Computed values

According to SevenNet-0 (machine-learned potential), Ru9Ir7 (P3m1) has a heat of formation of 0.03 eV/atom.
At the mBEEF level, Y3Si (Pnma) (remark: doubtful: it includes the strain energy of another functional's geometry) shows a heat of formation of -0.47 eV/atom.
At the LDA level, Mg2Zn3S5 (Imm2) (remark: doubtful: it includes the strain energy of another functional's geometry) shows a heat of formation of -1.11 eV/atom.
At the MACE-MPA-0 (machine-learned potential) level, V5Cr6MoGe4 (C2) shows a heat of formation of -0.25 eV/atom.